First-principles data

We ran HSE06+D3(BJ) on a sheet of WMo2S6 [Cm] (4 layers) and found that its m_e* is 0.35 m_e.